We ran DFT-r2SCAN on TaW3Al12 [Immm] and found that its mean interatomic distance between tungsten and its 12 nearest neighbouring atoms is 2.771 Å. When MoWRu4Ni4 [Amm2] is calculated with DFT-r2SCAN, the mean interatomic distance between tungsten and its 12 nearest neighbouring atoms is 2.670 Å. We ran DFT-PBEsol on W2Co3Pt4 [C2/m] and found that its mean interatomic distance between tungsten and its 12 nearest neighbouring atoms is 2.669 Å.